* Pr₃Pt₄ in #148: r2SCAN meta-GGA crystal density 12.51 g/cc, E_hull (compound itself excluded from the hull) 17 meV atom⁻¹, density of states at the Fermi energy 0.44 per eV per atom
* Na₂SiO₃ in #36: r2SCAN+rVV10 crystal density 2.70 g/cc, E_hull (compound itself excluded from the hull) -48 meV atom⁻¹, cohesive energy of the solid 5.19 eV per atom; vs observed: density = 2.61 g/cm³ (orthorhombic, 293 K)
* Mg2HgZn2Se5 in Cmc21: r2SCAN+rVV10 crystal density 5.13 g/cc, E_hull (compound itself excluded from the hull) 24 meV atom⁻¹, cohesive energy of the solid 3.07 eV per atom
* Fe₅(PO₄)₄ in #2: r2SCAN+U crystal density 3.76 g/cc, E_hull (compound itself excluded from the hull) 27 meV atom⁻¹
* CaFe₂Si₂ in #139: r2SCAN meta-GGA crystal density 4.37 g/cc, E_hull (compound itself excluded from the hull) 33 meV atom⁻¹, cohesive energy of the solid 4.50 eV per atom, density of states at the Fermi energy 0.37 per eV per atom
* Ca₂Hf₃O₈ in #12: r2SCAN meta-GGA crystal density 6.75 g/cc, E_hull (compound itself excluded from the hull) 62 meV atom⁻¹, cohesive energy of the solid 7.16 eV per atom
* α-Zn₂V₂O₇ in #15: r2SCAN+rVV10 crystal density 4.05 g/cc, E_hull (compound itself excluded from the hull) 1 meV atom⁻¹, cohesive energy of the solid 5.28 eV per atom
* wurtz-stannite Li₂CdSnS₄: r2SCAN meta-GGA crystal density 3.39 g/cc, E_hull (compound itself excluded from the hull) -11 meV atom⁻¹, cohesive energy of the solid 3.43 eV per atom
* Ge4SbTe5 in Immm: r2SCAN+rVV10 crystal density 6.46 g/cc, E_hull (compound itself excluded from the hull) 96 meV atom⁻¹, cohesive energy of the solid 3.14 eV per atom, density of states at the Fermi energy 0.41 per eV per atom
* Ba₂YInTe₅ in #36: r2SCAN meta-GGA crystal density 5.54 g/cc, E_hull (compound itself excluded from the hull) -1 meV atom⁻¹, cohesive energy of the solid 4.01 eV per atom
* CaLaFeSbO₆ in #1: r2SCAN+U crystal density 5.94 g/cc, E_hull (compound itself excluded from the hull) 21 meV atom⁻¹
* BiTh₂N₂ in #139: r2SCAN meta-GGA crystal density 9.92 g/cc, E_hull (compound itself excluded from the hull) -168 meV atom⁻¹, cohesive energy of the solid 6.46 eV per atom, density of states at the Fermi energy 0.16 per eV per atom; vs observed: density = 10.3 g/cm³ (U2N2Sb type, body-centered tetragonal, X-ray density)
* Lu₂AsTe in #166: r2SCAN meta-GGA crystal density 9.09 g/cc, E_hull (compound itself excluded from the hull) 26 meV atom⁻¹, cohesive energy of the solid 5.00 eV per atom, density of states at the Fermi energy 0.36 per eV per atom
* K2In2Te3 in C2/m: r2SCAN+rVV10 crystal density 4.40 g/cc, E_hull (compound itself excluded from the hull) -21 meV atom⁻¹, cohesive energy of the solid 2.97 eV per atom
* Sc₂BiSe in #187: r2SCAN+rVV10 crystal density 6.58 g/cc, E_hull (compound itself excluded from the hull) 66 meV atom⁻¹, cohesive energy of the solid 4.72 eV per atom, density of states at the Fermi energy 0.49 per eV per atom
* Pd₃Se₄ in #166: optB86b-vdW crystal density 7.72 g/cc, E_hull (compound itself excluded from the hull) 38 meV atom⁻¹, density of states at the Fermi energy 0.38 per eV per atom
* CeHf₇O₁₆ in #1: r2SCAN meta-GGA crystal density 9.92 g/cc, E_hull (compound itself excluded from the hull) 44 meV atom⁻¹, cohesive energy of the solid 7.66 eV per atom
* CoNiGa2 in P4/mmm: r2SCAN meta-GGA crystal density 9.02 g/cc, E_hull (compound itself excluded from the hull) 35 meV atom⁻¹, cohesive energy of the solid 4.04 eV per atom, density of states at the Fermi energy 0.35 per eV per atom
* garnet-type Ca₃Sc₂Ge₃O₁₂: r2SCAN meta-GGA crystal density 4.21 g/cc, E_hull (compound itself excluded from the hull) -67 meV atom⁻¹, cohesive energy of the solid 5.94 eV per atom
* TcZnSn₄ in #140: r2SCAN meta-GGA crystal density 8.30 g/cc, E_hull (compound itself excluded from the hull) -1 meV atom⁻¹, cohesive energy of the solid 3.50 eV per atom, density of states at the Fermi energy 0.21 per eV per atom
* Ba4P2O in Pbca: r2SCAN+rVV10 crystal density 4.72 g/cc, E_hull (compound itself excluded from the hull) -15 meV atom⁻¹, cohesive energy of the solid 4.41 eV per atom
* thortveitite-type Zn₂P₂O₇: r2SCAN meta-GGA crystal density 4.28 g/cc, E_hull (compound itself excluded from the hull) 10 meV atom⁻¹, cohesive energy of the solid 4.87 eV per atom; vs observed: Zn2P2O7 (α, C2/c): density = 4.13 g/cm³ (single crystal, X-ray density, X-ray diffraction)
* ScGe3Te6 in P21/m: r2SCAN+rVV10 crystal density 5.85 g/cc, E_hull (compound itself excluded from the hull) 87 meV atom⁻¹, cohesive energy of the solid 3.46 eV per atom, density of states at the Fermi energy 0.16 per eV per atom
* La3Ir3O11 in Pn-3: r2SCAN meta-GGA crystal density 9.06 g/cc, E_hull (compound itself excluded from the hull) -14 meV atom⁻¹, cohesive energy of the solid 5.99 eV per atom, density of states at the Fermi energy 0.24 per eV per atom